| Formula | System | Theory | Remark | Result |
|---|---|---|---|---|
| silicon (111) surface, initially bare with a (2×2) adatom and rest-atom structure, with 3.9 × 10¹⁴ H atoms/cm² adsorbed | 1.53 nm² surface cell | HSE06//r2SCAN+rVV10 | r2SCAN+rVV10 missed its lab check on level shifts | shift of the vacuum level from the unmodified surface (against the potential deep in the slab) -0.35 eV |
| fluorinated β-Ga$_{2}$O$_{3}$(010), θ(F) = 11.6 nm⁻² | reaction Ga* + 3 F* + 2 pyridine(g) → Ga vacancy + GaF3(py)2(g) (py = pyridine) at a top Ga atom (originally bonded to 3 F and 2 O), 1.37 nm² surface cell | HSE06-D3(BJ)//r2SCAN+rVV10 | not checked against measurements; the surface is metastable, as it has a lower form | overall reaction energy per atom removed 1.77 eV |